Q: What does r2SCAN give for Pb at the Σ5 (310)[001] symmetric tilt grain boundary in fcc Cu (substituting for Cu 1.6 Å from the boundary plane, one solute atom per 0.81 nm²) (remark: this method missed its lab check)?
A: The solute segregation energy, referenced to a substitutional site in bulk Cu (negative values favour segregation) is -0.58 eV.